wurtzite Al0.75Sc0.25N with Si on 6.25% of the cation sites and compensating vacancies on 2.08% of the cation sites, (0001) film at -2% biaxial strain, one quasi-random Al32Sc12Si3N48 cell | r²SCAN (remark: the same calculation in r2SCAN+rVV10 missed its lab check) | optical permittivity perpendicular to c: 4.76 | optical permittivity along c: 4.98
amorphous SiO2 network, one CO2 molecule, most stable site in a single supercell, center 3.09 Å from the nearest unperturbed host atom, shortest guest–host distance d(C–O) = 3.06 Å | r2SCAN on r2SCAN+rVV10 geometries (remark: not checked against measurements; a learned potential made the glass) | solution energy (from the free gas, negative if bound): -0.17 eV
isolated neutral Cr–Tc atom pair, lowest-energy state found, with respect to the isolated atoms | scalar-relativistic PBE0 (remark: not checked against measurements) | interaction energy (0.6 Å apart): 955.7 eV | interaction energy (0.7 Å apart): 524.8 eV | interaction energy (0.8 Å apart): 289.7 eV | interaction energy (0.9 Å apart): 164.3 eV | interaction energy (1 Å apart): 94.84 eV | interaction energy (1.1 Å apart): 54.64 eV
surface reaction Rh(CH2CHCH2)2(CH2CCH2)(a) → Rh(CH2CHCH2)2(a) + CH2CCH2(a) on Si-terminated MnP-structured RhSi(011) (axes b < a < c) | rev-vdW-DF2 (remark: this method puts whole depositions too far uphill) | reaction energy (each species adsorbed separately): -0.63 eV
4H-SiC(0001) with all other sites capped by H, reaction SiH2(g) + CH3* → CH2(SiH3)* (insertion in a surface bond) at a surface Si atom, co-adsorbed H on an adjacent Si, slab supercell with 0.98 nm² surface area per side | ωB97M-V//r2SCAN+rVV10 with a CCSD(T) cluster correction (remark: not checked against measurements) | activation barrier (from the adsorbed state): 0.96 eV | reverse barrier: 3.07 eV
Al self-diffusion in bulk fcc Al | RPBE (remark: the same calculation in r2SCAN missed its lab check) | formation energy of the Al vacancy: 0.65 eV | formation energy of the Al self-interstitial: 2.84 eV
reaction InCl(OH)(g) → In(OH)(g) + Cl(g) | CCSD(T)//ωB97X-D3(BJ) (remark: not checked against measurements) | bond dissociation energy at 0 K: 1.90 eV
Mo_ad on free-standing ML phosphorene | rev-vdW-DF2 (remark: the same atoms are lower as another defect; not checked against measurements) | binding energy of the free neutral atom to the sheet (positive if bound): 3.90 eV
a single Ir adatom at an A step (with a square microfacet), with Al in every second site of its edge, of Ir(111) | transition-state theory on RPBE with r2SCAN+rVV10's prefactor (remark: the same calculation in r2SCAN+rVV10 missed its lab check on barriers; the adatom is metastable, as it's lower once it enters or rearranges the surface; the added element's arrangement is assumed) | rate per path of descending the step by a hop (25 °C): 0.0055 s⁻¹ | rate per path of descending the step by a hop (100 °C): 5.1 s⁻¹ | rate per path of descending the step by a hop (250 °C): 12000 s⁻¹ | rate per path of descending the step by a hop (400 °C): 940000 s⁻¹
transition state of the gas-phase reaction MoOCl4 + SiH(OSiH3)3 → MoO(Si(OSiH3)3)Cl3 + HCl, singlet path; second reactant: a molecular model of a hydride; surface modeled: silica | ωB97X-V | Mo-Cl distance (breaking bond): 2.75 Å | Mo-Cl Mayer bond order (breaking bond): 0.53 | H-Si distance (breaking bond): 1.77 Å | H-Si Mayer bond order (breaking bond): 0.24 | Mo-Si distance (forming bond): 2.89 Å | Mo-Si Mayer bond order (forming bond): 0.53
WCl5 adsorbed at the bare (110) facet of NiAl, 1.08 intact molecules per nm² | rev-vdW-DF2 | shortest bond from adsorbate W to surface Ni: 2.41 Å
bulk wz-Al0.67Sc0.33N, ordered alloy with zigzag chains of the rarer cation, at -2% biaxial strain in its (0001) plane | r2SCAN+rVV10 (remark: not checked against measurements) | edge a of its 12-atom cell: 5.524 Å | edge b of its 12-atom cell: 5.544 Å | edge c of its 12-atom cell: 5.069 Å
substitutional Ge on the S site in freestanding 2H-WS2 monolayer | HSE (remark: such values missed their lab check) | transition level above valence band (0/-1): 1.32 eV | transition level below conduction band (0/-1): 1.04 eV | transition level relative to the vacuum level (0/-1): -4.79 eV | transition level above valence band (-1/-2): 2.37 eV | transition level below conduction band (-1/-2): -0.01 eV | transition level relative to the vacuum level (-1/-2): -3.74 eV
transition state of the gas-phase oxidative addition Ru(C2H5)Cp(CO) + H2 → RuH2(C2H5)Cp(CO), singlet pathway, elementary step 1 of 2 | ωB97X-D3(BJ) | magnitude of the imaginary frequency: 112 cm-1 | total Hirshfeld charge on the first reactant's atoms: 0.00 e
lone Mo adatom on a suspended 1H-MoS2 sheet, one layer thick, strained 6% in biaxial tension, with two nearest S vacancies on opposite surfaces, relaxed adsorption geometry | r2SCAN+rVV10 | Bader charge of Mo: 0.19 e | shortest Mo-Mo distance: 2.46 Å
polar orthorhombic (Pca21) Hf0.5Zr0.5O2 with Sr on 3.12% of the cation sites and compensating vacancies on 1.56% of the O sites, (001) film at -2% biaxial strain, one quasi-random Zr16Hf15SrO63 cell | r2SCAN+rVV10 | density: 8.261 g/cm³ | effective polar phonon frequency: 321 cm-1
non-crystalline Si3N4 with 4.3 surface NH2 and 4.3 surface NH per square nanometer, trimethylaluminium adsorbed, lateral cell area 1.16 nm², under 10 Pa of gas | transition-state theory on r2SCAN+rVV10 (remark: not checked against measurements; one patch of a glass that a learned potential made; the slab has a lower form) | log10 of the equilibrium fractional coverage by the intact molecule, ignoring reactions (250 °C): -0.2
process e⁻ + LaCl3(OH2) → LaCl3⁻ + H2O (DEA, gas phase) | B2GP-PLYP-D3(BJ)//ωB97X-D3(BJ) (remark: not checked against measurements) | thermochemical threshold energy at 0 K: -0.43 eV
diamond cubic elemental silicon, C_Si–In_Si, charge -1, C3v symmetry, local vibrational mode: the highest of 2, 2-fold degenerate | HSE06 at r2SCAN's lattice | harmonic wavenumber (64-site cell, one k-point): 681 cm-1
gas-phase EI fragmentation pathway MnO3Cl + e⁻ → MnO2Cl + O⁺ + 2e⁻ | PBE0-D3(BJ)//ωB97X-D3(BJ) (remark: not checked against measurements; the double hybrid and the other functionals disagree; a ground state's spin is unsure) | thermochemical threshold energy at 0 K: 16.46 eV
Rh/Rh(111), single adatom at an A-type step with alternating Rh and W edge atoms | transition-state theory on RPBE with PBEsol's prefactor (remark: the same calculation in r2SCAN+rVV10 missed its lab check on barriers; the added element's arrangement is assumed; the prefactor is assumed, and may be tenfold off) | rate per path of descending the step by exchange (25 °C): 3.5e+06 s⁻¹ | rate per path of descending the step by exchange (100 °C): 5.1e+07 s⁻¹ | rate per path of descending the step by exchange (250 °C): 1.1e+09 s⁻¹ | rate per path of descending the step by exchange (400 °C): 6.1e+09 s⁻¹
NaAg2 (Fd-3m), relaxed using the r2SCAN functional | HSE | ballistic conductance per area (across the (001) plane): 0.551 ×10¹⁵ S/m² | ballistic conductance per area (across the (110) plane): 0.542 ×10¹⁵ S/m² | ballistic conductance per area (across the (111) plane): 0.527 ×10¹⁵ S/m²
indium monoantimonide (F-43m), intrinsic stacking fault on (111) | PBEsol on r2SCAN geometries | step in an electron's potential energy across the fault (going towards the cation face): -0.004 eV
5-atom Rh cluster on TiN(111) terminated by a complete O layer at the positions of the next N layer, lowest-energy structure found, unreacted with the surface | r2SCAN+rVV10 (remark: this method missed its lab check; rests on an intact structure that is metastable against reacting with the surface; an idealized termination) | binding energy per atom against isolated adatoms (positive if bound): 1.05 eV | energy to detach one atom as an isolated adatom: 1.99 eV | energy per atom relative to the bulk metal: 2.41 eV | binding energy per atom against free atoms (positive if bound): 3.38 eV | energy to split into adsorbed clusters of 3 and 2 atoms: 3.22 eV